Within HSE06, a V_Si defect near SiO$_2$-covered Si(001) (model 3) (d = 3.3 Å into Si from interface 2, 4 bonded Si neighbours) (remark: one site in one model; one charge is only metastable; a nearby site is lower; a lower state of another sort isn't counted; includes a wider rearrangement of the stack; the defect moves or rebonds away from this site; this method missed its lab check; includes rebonding) is found to have an unrelaxed charge transition level (-1 → 0, initial-state geometry) with respect to the valence band top of Si of 0.68 eV, an E(q = 0, geometry of q = -1) − E(q = 0, relaxed geometry) of 0.55 eV and a mass-weighted atomic displacement on charge capture or emission, ΔQ (0/-1) of 12.0 amu^½ Å.